| Compound | Symmetry | Case | Method | Remark | ΔE relative to I41/a [meV atom⁻¹] |
|---|---|---|---|---|---|
| scheelite-type PbWO4 | I41/a | started as C2/c | HSE06 hybrid DFT | doubtful: it includes the strain energy of another functional's geometry | 0.010 |